According to MACE-MPA-0 (machine-learned potential), CaSc<sub>2</sub>Zn<sub>9</sub> (C2/m) has an E<sub>form</sub> of -0.29 eV/atom. According to HSE12, Mg<sub>3</sub>Te<sub>2</sub>Se (Immm) has a bulk elastic modulus of 55 GPa. At the r2SCAN level, a (100) film of SrPd<sub>2</sub>Sb<sub>2</sub> (about 14 Å thick) shows a work function of 4.08 eV. At the PBEsol level, ordered Mg<sub>0.6</sub>Zn<sub>0.1</sub>Hg<sub>0.3</sub>S<sub>0.2</sub>Te<sub>0.8</sub> (Cm) shows a mean interatomic distance between zinc and its 4 nearest neighbouring atoms of 2.549 angstrom and a mean interatomic distance between mercury and its 4 nearest neighbouring atoms of 2.772 angstrom. At the mBEEF level, a neutral Zn vacancy (site 2 of 3) in Zn7Al (P-6m2) (48-atom cell, Zn-rich) (remark: doubtful: it includes the strain energy of another functional's geometry) shows a defect formation energy of 0.24 eV. According to HSE06, RhCo (10-10) (P-3m1) (6.8 Å film) (remark: doubtful: the cells may be in different spin or electronic states, so their differences needn't come from the stated change) has a density of states within about 0.2 eV of the Fermi energy of 0.432 states/eV per atom, a spin polarization near the Fermi level of -17.01 % and a largest local magnetic moment (spin contribution) of 2.233 Bohr magnetons. At the Hartree-Fock level, Y<sub>Sc</sub><sup>0</sup> (site 1 of 2) in YSc<sub>4</sub>Al<sub>2</sub>N<sub>7</sub> (C2/m) (42-atom cell) shows a computed largest energy gap near the Fermi level of 8.624 eV and a computed energy gap between occupied and unoccupied states of 8.624 eV. At the PBEsol+D3(BJ) level, the (001) surface of RbLiBr2 (P4/nmm) (9.6 Å film) (remark: doubtful: it includes the strain energy of another functional's geometry) shows a specific surface energy of 0.27 J/m^2. According to HSEsol, Cs<sub>2</sub>AuH<sub>5</sub> (1 0 0) (I4mm) (15.5 Å film) has a valence band maximum below the vacuum level of 3.63 eV. At the r2SCAN+D3(BJ) level, HfZr2SnSe8 (P-3m1) shows a cell parameter a of 3.791 angstrom and a cell length c of 24.75 angstrom. At the HISS level, Bi<sub>Se</sub> (next to 3 Li, 2 Mn and 1 Sc) in Li<sub>2</sub>ScMnSe<sub>4</sub> (P2/m) (1 in 16) shows a total spin moment per cell of 15 Bohr magnetons and a largest local magnetic moment (spin contribution) of 4.498 Bohr magnetons. According to PBEsol, V<sub>5</sub>Co<sub>8</sub> (10-11) (R-3m) (11.8 Å film) (remark: doubtful) has a magnetic moment per atom of 0.23 Bohr magnetons per atom. At the rVV10 level, a sheet of CdAt<sub>2</sub> (R-3m) (1 layer) shows a cleavage energy of 0.30 J/m^2. At the HSE06 level, Ba<sub>7</sub>Al<sub>4</sub>Ge<sub>9</sub> (Fmm2) shows a density of states within about 0.4 eV of the Fermi energy of 0.266 states/eV per atom. At the r2SCAN+rVV10 level, Fe<sub>Zn</sub> in InGaZnO<sub>4</sub> (IGZO) (R3m) (1 in 4) (remark: doubtful: the run may have ended in a false, metastable or unconverged electronic or spin state) shows a substitutional energy of 1.03 eV. At the HSE06 level, Hg4SSe3 (Pmn21) shows a computed energy gap between occupied and unoccupied states of 0.039 eV. According to HSE12, NbMo<sub>6</sub> (R-3) has a density of states within about 0.4 eV of the Fermi energy of 0.386 states/eV per atom. According to r2SCAN, Ru<sub>Cr</sub> (12-fold site) in δ-chromium metal (1 in 32) has a substitutional energy of -0.05 eV. At the SevenNet-0+D3(BJ) (machine-learned potential) level, a sheet of ZrS<sub>2</sub>Br<sub>2</sub> (C2/m) (1 layer) shows an E<sub>form</sub> of -1.30 eV/atom. According to r2SCAN, Vac<sub>P</sub><sup>0</sup> (site 3 of 4) in ordered AlP<sub>0.8</sub>Sb<sub>0.2</sub> (Cm) (50-atom cell) (remark: doubtful: two programs disagree under PBEsol) has a total spin moment per cell of 1 Bohr magnetons. At the HSE06 level, Yb<sub>5</sub>Ag<sub>3</sub> (Fmmm) shows a density of states within about 0.4 eV of the Fermi energy of 0.520 states/eV per atom. At the r2SCAN+D3(BJ) level, PtSTe (Cm) shows a Debye temperature derived from elastic moduli of 220.9 K. According to r2SCAN+SOC, La<sub>5</sub>AgPb<sub>3</sub> (P6<sub>3</sub>/mcm) has a V/N of 32.4 Å3/atom. At the PET-OMat-S (machine-learned potential) level, ordered ScIn<sub>0.5</sub>Ga<sub>2</sub>Al<sub>0.5</sub>As<sub>4</sub> (Pm) shows a V/N of 25.9 Å3/atom. At the HSEsol level, HfVS2Te2 (P2/m) shows a largest local magnetic moment (spin contribution) of 1.713 Bohr magnetons. According to r2SCAN, Vac<sub>Ga</sub><sup>0</sup> in Sc<sub>2</sub>NiGa (P4/mmm) (32-atom cell) has an average displacement of first-nearest-neighbor atoms away from the defect site of -0.025 angstrom and a largest host-atom relaxation distance of 0.094 angstrom. According to PBEsol, CaTl<sub>2</sub>I<sub>4</sub> (1 0 0) (C2/m) (13.0 Å film) (remark: doubtful: the cells may differ in a second way, such as a distortion that only some of them made, so their differences needn't come from the stated change) has a valence band maximum below the vacuum level of 5.88 eV. At the HSE06+D3(BJ) level, Vac<sub>Pt</sub><sup>0</sup> (site 2 of 2) in Zr<sub>2</sub>Pt<sub>3</sub>Se<sub>10</sub> (P-3m1) (45-atom cell) shows a density of states within about 0.4 eV of the Fermi energy of 0.105 states/eV per atom. At the rMS-RPBEl level, Nb<sub>Ta</sub><sup>0</sup> (site 1 of 2) in Ta<sub>2</sub>NbWSi<sub>8</sub> (P2/m) (24-atom cell, from the pure elements) (remark: doubtful: it includes the strain energy of another functional's geometry) shows a defect formation energy of -0.20 eV. According to PBEsol, Zr<sub>4</sub>SnPN<sub>2</sub> (P-6m2) has a V/N of 15.9 Å3/atom. According to AM05, HfCuGe2 (P4/nmm) has a density of states within about 0.4 eV of the Fermi energy of 0.367 states/eV per atom. According to HSE06, MgHfO<sub>3</sub> (magnesium hafnate) (R-3) has a computed band gap of 6.77 eV.